Simulation summary

The initial uptake of HfCl4 after the inhibitor (dimethylamino)trimethylsilane (100 Pa; a layer with a one-molecule gap in each cell wherever it stays) on bare Mo(110) surface relative to amorphous SiO$_{2}$ with 4.1 OH nm⁻² (p$_{precursor}$ = 10 Pa) was studied in transition-state theory on r²SCAN+rVV10 (no better than guessing on published processes) (remark: this method missed its lab check on sticking probabilities; first steps on ideal surfaces, not a film's selectivity; one patch of a glass that a learned potential made; the slab has a lower form; this approach missed its lab check on selectivity; uptake on Mo(110) may be too high; uptake on SiO2 may be too high), where its log10 of the ratio of the uptake rate on Mo(110) to that on SiO$_{2}$ at 150 °C equals 1.5 and its log10 of the ratio of the uptake rate on Mo(110) to that on SiO$_{2}$ at 250 °C equals 2.0.